Computed values

We ran transition-state theory on optB88-vdW//r2SCAN+rVV10 on CF3C2H4SH adsorbed on bare Ru(0001) slab (10 Pa gas pressure, 1.01 nm² cell) (remark: not checked against measurements) and found that its lg θ$_{eq}$ for molecular adsorption at 250 °C, with no reactions considered is -0.1.
We ran transition-state theory on r2SCAN+rVV10 on MoCl5 adsorbed on a full inhibitor layer of (dimethylamino)trimethylsilane (bound by SiMe3(NMe2) + H* → SiC3H9* + C2H7N; 2.5 per nm²), less one molecule per cell, on amorphous RuO$_{2}$ film on Ru(0001) bearing 3.8 OH/nm² (model of the native oxide on Ru) (10 Pa gas pressure, 1.57 nm² cell) (remark: not checked against measurements; one patch of a glass that a learned potential made; with estimated vibrations) and found that its lg θ$_{eq}$ for molecular adsorption at 400 °C, with no reactions considered is -3.9.
When MoCl5 adsorbed on a full inhibitor layer of acetylacetone (enol) (bound by Hacac + OH* → C5H7O2* + H2O; 3.0 per nm²) on hydroxylated monoclinic ZrO2(-111), with 4.5 bridging OH per nm² (1.33 nm² cell, gas at 10 Pa) is calculated with transition-state theory on optB88-vdW//r2SCAN+rVV10 (remark: not checked against measurements; the adsorbed precursor is ionized, so this holds only at about one per cell; with estimated vibrations), the lg θ$_{eq}$ for molecular adsorption at 400 °C, with no reactions considered is -7.6.
We ran transition-state theory on rev-vdW-DF2//r2SCAN+rVV10 on tetrakis(dimethylamido)hafnium adsorbed on a full inhibitor layer of 1,3-diisopropylimidazol-2-ylidene (bound by IiPr → C9H15N2* + ½ H2; 1.3 per nm²), less one molecule per cell, on bare W(110) (1.48 nm² cell, gas at 10 Pa) (remark: not checked against measurements; its electronic state is in doubt; with estimated vibrations) and found that its lg θ$_{eq}$ for molecular adsorption at 250 °C, with no reactions considered is 0.0.
We ran transition-state theory on r2SCAN+rVV10 on MoOCl4 adsorbed on clean (001) surface of C54-TiSi$_{2}$ (10 Pa gas pressure, 1.57 nm² cell) (remark: not checked against measurements; a lower, reacted state exists; the slab has a lower form) and found that its lg θ$_{eq}$ for molecular adsorption at 250 °C, with no reactions considered is 0.0.
We ran transition-state theory on rev-vdW-DF2//r2SCAN+rVV10 on MoCl5 adsorbed on a full inhibitor layer of aniline (bound by aniline → C6H6N* + ½ H2; 2.0 per nm²) on bare Co(0001) (1.47 nm² cell, gas at 10 Pa) (remark: not checked against measurements; the inhibitors move aside, over an unknown barrier; with estimated vibrations) and found that its lg θ$_{eq}$ for molecular adsorption at 400 °C, with no reactions considered is 0.0.
When MoCl5 adsorbed on a full inhibitor layer of benzenethiol (bound by PhSH + NH2* → C6H5S* + NH3; 3.4 per nm²), less one molecule per cell, on a-Si$_{3}$N$_{4}$ with 4.3 NH$_{2}$/nm² and 4.3 NH/nm² (10 Pa gas pressure, 1.16 nm² cell) is calculated with transition-state theory on r2SCAN+rVV10 (remark: not checked against measurements; one patch of a glass that a learned potential made; the slab has a lower form; with estimated vibrations), the lg θ$_{eq}$ for molecular adsorption at 400 °C, with no reactions considered is -5.8.
When MoCl5 adsorbed on a full inhibitor layer of bis(dimethylamino)dimethylsilane (bound by SiMe2(NMe2)2 + H* → SiC4H12N* + C2H7N; 2.1 per nm²) on a-SiO$_{2}$ (4.1 OH/nm²) (10 Pa gas pressure, 1.45 nm² cell) is calculated with transition-state theory on rev-vdW-DF2//r2SCAN+rVV10 (remark: not checked against measurements; one patch of a glass that a learned potential made; the slab has a lower form; with estimated vibrations), the lg θ$_{eq}$ for molecular adsorption at 400 °C, with no reactions considered is -8.0.
When tricarbonyl(trimethylenemethane)ruthenium adsorbed on a full inhibitor layer of (dimethylamino)trimethylsilane (bound by SiMe3(NMe2) + H* → SiC3H9* + C2H7N; 3.9 per nm²), less one molecule per cell, on amorphous Ta2O5 with 4.7 OH per nm² (1.27 nm² cell, gas at 10 Pa) is calculated with transition-state theory on HSE06-D3(BJ)//r2SCAN+rVV10 (remark: not checked against measurements; one patch of a glass that a learned potential made; the slab has a lower form; with estimated vibrations), the lg θ$_{eq}$ for molecular adsorption at 250 °C, with no reactions considered is -9.2.
When H2 adsorbed on a full inhibitor layer of (dimethylamino)trimethylsilane (bound by SiMe3(NMe2) + H* → SiC3H9* + C2H7N; 2.7 per nm²) on a-MoO$_{3}$ surface (4.1 OH nm⁻²) representing the native oxide of molybdenum (10 Pa gas pressure, 1.46 nm² cell) is calculated with transition-state theory on rev-vdW-DF2//r2SCAN+rVV10 (remark: r2SCAN+rVV10 missed its lab check on layers' densities and losses; one patch of a glass that a learned potential made), the lg θ$_{eq}$ for molecular adsorption at 250 °C, with no reactions considered is -9.6.
We ran transition-state theory on r2SCAN+rVV10 on hexamethyldisilazane adsorbed on bare Cu(111) (0.88 nm² cell, gas at 10 Pa) (remark: crowded by its periodic images) and found that its lg θ$_{eq}$ for molecular adsorption at 250 °C, with no reactions considered is -4.6.
We ran transition-state theory on r2SCAN+rVV10 on SiCl4 adsorbed on Si(100)-(2×1) with H-Si-Si-H surface dimers (one H per dimer atom) (10 Pa gas pressure, 1.18 nm² cell) (remark: not checked against measurements) and found that its lg θ$_{eq}$ for molecular adsorption at 250 °C, with no reactions considered is -9.6.
When GaCl3 adsorbed on a full inhibitor layer of (dimethylamino)trimethylsilane (bound by SiMe3(NMe2) + H* → SiC3H9* + C2H7N; 2.7 per nm²) on a-Al$_{2}$O$_{3}$ (7.2 OH/nm²) (10 Pa gas pressure, 1.11 nm² cell) is calculated with transition-state theory on optB88-vdW//r2SCAN+rVV10 (remark: not checked against measurements; one patch of a glass that a learned potential made; the slab has a lower form; with estimated vibrations), the lg θ$_{eq}$ for molecular adsorption at 250 °C, with no reactions considered is -1.3.
When ZrCl4 adsorbed on a full inhibitor layer of butanethiol (bound by BuSH → C4H9S* + ½ H2; 5.6 per nm²) on clean TiN(100) (10 Pa gas pressure, 1.78 nm² cell) is calculated with transition-state theory on optB88-vdW//r2SCAN+rVV10 (remark: not checked against measurements; the reference layer relaxed to a lower form; with estimated vibrations), the lg θ$_{eq}$ for molecular adsorption at 250 °C, with no reactions considered is -9.0.
We ran transition-state theory on rev-vdW-DF2//r2SCAN+rVV10 on Mo(CO)6 adsorbed on a full inhibitor layer of butanoic acid (bound by nPrCOOH → C4H7O* + O* + ½ H2; 3.9 per nm²), less one molecule per cell, on bare Mo(110) (1.54 nm² cell, gas at 10 Pa) (remark: not checked against measurements; it binds more strongly between the inhibitors; rates may be too high at low temperature; with estimated vibrations) and found that its lg θ$_{eq}$ for molecular adsorption at 250 °C, with no reactions considered is -10.2.
When MoOF4 adsorbed on a-HfO$_{2}$ (6.7 OH/nm²) (10 Pa gas pressure, 1.19 nm² cell) is calculated with transition-state theory on rev-vdW-DF2//r2SCAN+rVV10 (remark: not checked against measurements; includes a rearrangement of the surface; one patch of a glass that a learned potential made; the adsorbed molecule has a nearly broken bond), the lg θ$_{eq}$ for molecular adsorption at 250 °C, with no reactions considered is 0.0.
When tricarbonyl(trimethylenemethane)ruthenium adsorbed on 4H-SiC(0001) surface with one OH group bonded to each topmost Si (10 Pa gas pressure, 0.98 nm² cell) is calculated with transition-state theory on optB88-vdW//r2SCAN+rVV10 (remark: not checked against measurements; on the hexagonally stacked one of this polytype's two terraces), the lg θ$_{eq}$ for molecular adsorption at 250 °C, with no reactions considered is -8.2.
When methylsilane adsorbed on Ge(100)-(2×1) with H-Ge-Ge-H surface dimers (one H per dimer atom) (10 Pa gas pressure, 1.28 nm² cell) is calculated with transition-state theory on ωB97M-V//r2SCAN+rVV10 (remark: not checked against measurements), the lg θ$_{eq}$ for molecular adsorption at 250 °C, with no reactions considered is -8.2.
We ran transition-state theory on HSE06-D3(BJ)//r2SCAN+rVV10 on bis(ethylcyclopentadienyl)ruthenium adsorbed on a full inhibitor layer of acetic acid (bound by AcOH + OH* → C2H3O2* + H2O; 3.4 per nm²), less one molecule per cell, on W native oxide, modeled as a-WO$_{3}$ with 4.1 OH/nm² (10 Pa gas pressure, 1.46 nm² cell) (remark: not checked against measurements; its electronic state is in doubt; one patch of a glass that a learned potential made; with estimated vibrations) and found that its lg θ$_{eq}$ for molecular adsorption at 250 °C, with no reactions considered is -4.7.